{"formula": "Mg2HgZnS4", "sg": "I-42m", "case": "(100) surface, 5.7 Å film", "xc": "DFT (r2SCAN)", "surface energy σ [J/m^2]": 0.97}
{"formula": "Sr2NiCu", "sg": "P63/mmc", "case": "(10-10) surface, 10.8 Å film", "xc": "r2SCAN+rVV10", "surface energy σ [J/m^2]": 0.91}
{"formula": "AsCdGaS(11-20) slab", "sg": "R3m", "case": "16.2 Å film", "xc": "DFT (LDA)", "remark": "doubtful: it includes the strain energy of another functional's geometry", "surface energy σ [J/m^2]": 0.70}
{"formula": "Ba3Ca", "sg": "P-6m2", "case": "(11-20) surface, 6.3 Å film", "xc": "hybrid DFT (HSE06)", "remark": "doubtful: it includes the strain energy of another functional's geometry", "surface energy σ [J/m^2]": 0.31}